LDA gives neutral interstitial P (P_i) in ordered Ga0.8Al0.2P [Cm, No. 8] (30-atom host supercell, chemical potentials taken from the elemental phases) (remark: doubtful: it includes the strain energy of another functional's geometry) an E_form of 2.77 eV.
PBE predicts that the neutral Zr vacancy (V_Zr) in Li2ZrTeO6 [R3, No. 146] (40-atom host supercell, chemical potentials taken from the elemental phases) has an E_form of 15.59 eV.
PBEsol predicts that the neutral O vacancy (V_O) in low cristobalite (SiO2) (24-atom supercell, Si-rich conditions) has an E_form of 0.88 eV.
MACE-MPA-0 (machine-learned potential) gives the neutral O vacancy (V_O) (site 1 of 5) in a sheet of Nb2O5 (28-atom supercell, O-rich conditions) an E_form of 5.54 eV.
r2SCAN predicts that the neutral Zn vacancy (V_Zn) (next to 1 S and 3 Se) in ordered ZnS0.5Se0.5 [R3m, No. 160] (28-atom host supercell, chemical potentials taken from the elemental phases) has an E_form of 3.84 eV.
PBE predicts that the neutral Si vacancy (V_Si) (site 2 of 2) in Ti3Al3Si2C4 [P3m1, No. 156] (48-atom host supercell, chemical potentials taken from the elemental phases) (remark: doubtful: it includes the strain energy of another functional's geometry) has an E_form of 0.68 eV.
PET-MAD-S 1.6 (machine-learned potential) predicts that the neutral B vacancy (V_B) (site 2 of 3) in omega-WB2 (48-atom supercell, B-rich conditions) has an E_form of -0.80 eV.
PET-OMat-S+D3(BJ) (machine-learned potential) predicts that a neutral K vacancy (next to 2 Br and 4 Cl) in K2BrCl [P4/mmm] (32-atom cell, from the pure elements) has an E_form of 3.58 eV.
PBEsol gives the neutral In vacancy (V_In) (site 2 of 4) in In4GaAlP6 [P1, No. 1] (36-atom host supercell, chemical potentials taken from the elemental phases) an E_form of 4.06 eV.
r2SCAN gives neutral H in an interstitial position (H_i) in Nb2CN [P3m1, No. 156] (36-atom host supercell, chemical potentials taken from the elemental phases) an E_form of -0.63 eV.
PET-MAD-S 1.6 (machine-learned potential) predicts that neutral B in an interstitial position (B_i) in simple cubic Ge (32-atom host supercell, chemical potentials taken from the elemental phases) has an E_form of 1.96 eV.
r2SCAN predicts that neutral interstitial B (B_i) in BN [P-6m2, No. 187] (48-atom supercell, N-rich conditions) (remark: doubtful: it includes the strain energy of another functional's geometry) has an E_form of 8.82 eV.
r2SCAN gives the neutral Ge vacancy (V_Ge) (site 1 of 3) in ordered Sn0.25Ge0.75Se0.5Te0.5 [Pm, No. 6] (32-atom host supercell, chemical potentials taken from the elemental phases) an E_form of 0.38 eV.
PET-MAD-S 1.6 (machine-learned potential) gives the neutral S vacancy (V_S) (site 1 of 3) in ordered Cd0.5Zn0.5S0.75Se0.25 [Pm, No. 6] (32-atom host supercell, chemical potentials taken from the elemental phases) an E_form of 2.42 eV.
PBE predicts that a neutral O vacancy in Ba2CuO2Br [R-3m] (24-atom cell, from the pure elements) (remark: doubtful: it includes the strain energy of another functional's geometry) has an E_form of 4.71 eV.
PBEsol predicts that the neutral Mo vacancy (V_Mo) (12-fold site) in Mo3B2 [P4/mbm, No. 127] (30-atom supercell, Mo-rich conditions) (remark: doubtful: it includes the strain energy of another functional's geometry) has an E_form of 1.91 eV.